Computed values

GGA-PBEsol gives the (101̄0) surface of CdMnTe₂ (P3̄m1, No. 164) (11.0 Å thick) (remark: not the ground state) a work function of 4.90 eV.

GGA-PBE gives the (010) surface of Ta2O5 (Pmmn) (6.6 Å film) an ionization energy of 5.61 eV.

LDA predicts that Mo3ReS5Te3 (Pm) has a volume of 19.7 Å³/atom.

GGA-PBEsol gives NbVB₄ (Immm, No. 71) a mean distance from V to its 12 nearest neighbours of 2.361 Å.